Simulation summary

Within rev-vdW-DF2, an ordered monolayer of the sulfonic acid C6H6O3S (R-SO3H → RSO3* + ½ H2, R = phenyl) on pristine (111) facet of Cu (Γ = 3.64 molecules nm⁻², 1/cell) (remark: this kind of calculation missed its lab check; such changes were mostly too negative) is found to have a ΔWF upon coating of -0.67 eV.
Within BEEF-vdW on rev-vdW-DF2 geometries, an ordered monolayer of the thiol C18H38S (R-SH → RS* + ½ H2, R = octadecyl) on bare Mo(110) (4.09 molecules per nm², 2 per cell) (remark: this kind of calculation missed its lab check; such changes were mostly too negative) is found to have a ΔWF upon coating of -1.81 eV.